DFT results

[r2SCAN on HSE06 geometries] diamond cubic Si, substitutional Mn (Mn_Si), charge state 0, total spin 3/2, approximate point group C3v (remark: may be spin-contaminated): spin population summed over all Mn atoms = 3.87 electrons, spin population summed over all Si atoms = -0.87 electrons